First-principles data

* SrThAs₂ (Fd-3m, No. 227): DD-RSH-CAM with spin-orbit coupling calculated DD-RSH-CAM direct–fundamental gap difference Eg,dir − Eg 0.00 eV
* Sr₆ZrO₈ (Fm-3m, No. 225): DD-RSH-CAM with spin-orbit coupling calculated DD-RSH-CAM direct–fundamental gap difference Eg,dir − Eg 0.01 eV
* K₆MgBr₈ (Fm-3m, No. 225): DD-RSH-CAM with spin-orbit coupling calculated DD-RSH-CAM direct–fundamental gap difference Eg,dir − Eg 0.00 eV
* defect chalcopyrite CdGa₂Te₄: DD-RSH-CAM with spin-orbit coupling calculated DD-RSH-CAM direct–fundamental gap difference Eg,dir − Eg 0.07 eV
* LiSbO₂ (P2₁/c, No. 14): DD-RSH-CAM with spin-orbit coupling calculated DD-RSH-CAM direct–fundamental gap difference Eg,dir − Eg 0.18 eV
* bixbyite-type Al₂O₃: DD-RSH-CAM calculated DD-RSH-CAM direct–fundamental gap difference Eg,dir − Eg 0.03 eV
* K₆Mg₃H₄F₈ (I-4m2, No. 119): DD-RSH-CAM calculated DD-RSH-CAM direct–fundamental gap difference Eg,dir − Eg 0.00 eV
* Ba₂Sr₂AsPH₂ (P2₁/m, No. 11): DD-RSH-CAM with spin-orbit coupling calculated DD-RSH-CAM direct–fundamental gap difference Eg,dir − Eg 0.07 eV